Simulation summary

With r2SCAN, we obtain for ReLu2O4F5 (C2/c) a density of 5.89 g/cm³, an energy above competing phases of 109 meV/atom and a cohesive energy of 5.94 eV/atom.
With r2SCAN, we obtain for ZnCuYSb2 (P3m1) a density of 6.47 g/cm³, a cohesive energy of 3.44 eV/atom and a states at Fermi level of 0.07 per eV per atom.
With PBEsol, we obtain for ZnZr3 (P4/mmm) a density of 6.95 g/cm³ and a states at Fermi level of 1.01 per eV per atom.
Calculations on Bi2ZnTe4 (C2) with r²SCAN+D4 yield a density of 6.97 g/cm³ and an energy above competing phases of 171 meV/atom.
With r2SCAN, we obtain for rock-salt tantalum monoxide a density of 14.70 g/cm³, a cohesive energy of 6.36 eV/atom and a states at Fermi level of 0.613 per eV per atom.
With PBEsol, we obtain for NaZr2CO2 (P-3m1) a density of 5.57 g/cm³ and a states at Fermi level of 0.16 per eV per atom.
Calculations on NaSi2P3 (Cc) with r²SCAN+rVV10 yield a density of 2.36 g/cm³ and a cohesive energy of 3.80 eV/atom.
With r²SCAN+rVV10, we obtain for Tl4Te3 (I-43d) a density of 8.93 g/cm³, an energy above competing phases of 38 meV/atom, a cohesive energy of 2.69 eV/atom and a states at Fermi level of 0.46 per eV per atom.
With r²SCAN+rVV10, we obtain for In3Sn4P3S4 (R3m) a density of 4.94 g/cm³, an energy above competing phases of 73 meV/atom and a cohesive energy of 3.57 eV/atom.
With r2SCAN, we obtain for HoNiP2 (I-4m2) a density of 7.26 g/cm³, an energy above competing phases of 29 meV/atom and a states at Fermi level of 0.30 per eV per atom.
Calculations on SiS2-type beryllium chloride with r2SCAN yield a density of 1.87 g/cm³, an energy above competing phases of 9 meV/atom and a cohesive energy of 3.77 eV/atom. In the lab, BeCl2 (Ibam) shows a density of 1.899 g/cm³ (α' (metastable, orthorhombic body-centred, SiS2 type)). In the lab, BeCl2 (phase not stated) shows a cohesive energy of 1058.1 kJ/mol (298.15 K, enthalpy of atomisation at 298 K).
With r2SCAN, we obtain for TaLaRa2O6 (R-3m) a density of 7.95 g/cm³, an energy above competing phases of 134 meV/atom and a cohesive energy of 6.37 eV/atom.
With r2SCAN, we obtain for SrCd(SeCN)4 (P-1) a density of 3.27 g/cm³, an energy above competing phases of 368 meV/atom and a cohesive energy of 4.56 eV/atom.
With r2SCAN, we obtain for PdCs2F6 (Fm-3m) a density of 4.42 g/cm³, an energy above competing phases of -70 meV/atom and a cohesive energy of 3.55 eV/atom.
Calculations on KAsH2 (C2) with PBEsol yield a density of 2.40 g/cm³.
Calculations on GaTeCl (Pnnm) with r²SCAN+rVV10 yield a density of 4.49 g/cm³, an energy above competing phases of -53 meV/atom and a cohesive energy of 3.16 eV/atom. As measured, GaTeCl (phase not stated) has a density of 4.17 g/cm³.
Calculations on PtPbO3 (Cmcm) with r2SCAN yield a density of 11.41 g/cm³, an energy above competing phases of 40 meV/atom and a cohesive energy of 4.28 eV/atom.
Calculations on Cd2CaN2 (P-3m1) with r2SCAN yield a density of 6.33 g/cm³ and a states at Fermi level of 0.005 per eV per atom.
With r2SCAN, we obtain for BiTh2O2 (I4/mmm) a density of 11.06 g/cm³, an energy above competing phases of -17 meV/atom, a cohesive energy of 6.80 eV/atom and a states at Fermi level of 0.02 per eV per atom.
Calculations on Sn9Cu8NiMg9 (I-4m2) with r2SCAN yield a density of 5.83 g/cm³, an energy above competing phases of 2 meV/atom, a cohesive energy of 3.18 eV/atom and a states at Fermi level of 0.37 per eV per atom.
With r²SCAN+rVV10, we obtain for MgSnS2 (I41/amd) a density of 4.05 g/cm³, an energy above competing phases of 138 meV/atom and a cohesive energy of 3.83 eV/atom.
Calculations on vacancy-ordered double perovskite cesium tellurium bromide with r²SCAN+rVV10 yield a density of 4.52 g/cm³, an energy above competing phases of -115 meV/atom and a cohesive energy of 2.69 eV/atom.
Calculations on In4S3 (Pnnm) with r2SCAN yield a density of 5.05 g/cm³, an energy above competing phases of 17 meV/atom and a cohesive energy of 3.23 eV/atom.
Calculations on barium dititanate (Pnma) with r²SCAN+rVV10 yield a density of 4.78 g/cm³, an energy above competing phases of 13 meV/atom and a cohesive energy of 6.73 eV/atom. As measured, BaTi2O5 (monoclinic, C2) has a density of 5.2 g/cm³ (single crystal).